According to PET-OMAD-S (machine-learned potential), TlSe-type KInS2 (I4/mcm) has a lowest zone-center optical phonon frequency (negative if imaginary) of 71.67 cm-1. At the DFT (PBEsol) level, Hf₃AuCu₂Zn₃ (P6̄2m, #189) shows a lowest zone-center optical phonon frequency (negative if imaginary) of 89.38 cm-1. According to PET-OMat-S (machine-learned potential), LaZrPd₂Sb₂ (P3̄m1, #164) has a lowest zone-center optical phonon frequency (negative if imaginary) of 55.73 cm-1. At the PET-OMAD-S (machine-learned potential) level, Ag₇Cu₃ (Amm2, #38) shows a lowest zone-center optical phonon frequency (negative if imaginary) of 73.85 cm-1. At the DFT (PBEsol) level, MgRu2Sn2 (P4/mbm) shows a lowest zone-center optical phonon frequency (negative if imaginary) of 57.56 cm-1. According to DFT (PBEsol), HgGa2Po4 (I-42m) has a lowest zone-center optical phonon frequency (negative if imaginary) of 32.84 cm-1. According to DFT (PBEsol), Mg2InBi (Pmmn) has a lowest zone-center optical phonon frequency (negative if imaginary) of 27.53 cm-1. According to PET-OMat-S (machine-learned potential), LiLuNiGe (F4̄3m, #216) has a lowest zone-center optical phonon frequency (negative if imaginary) of 155.1 cm-1.